Computed values

With r2SCAN, we obtain for La2NiIr4Ga3 (P-4m2) a volume per atom of 18.5 Å³ per atom.

Calculations on Ir3In2Sn2 (C2/m, #12) with r2SCAN yield a volume per atom of 20.1 Å³ per atom.

With r2SCAN, we obtain for Rb3SeF7 (P4/mbm, #127) a volume per atom of 18.2 Å³ per atom.

Calculations on Ca2Ni3AlP4 (P-4m2, #115) with r2SCAN yield a volume per atom of 15.0 Å³ per atom.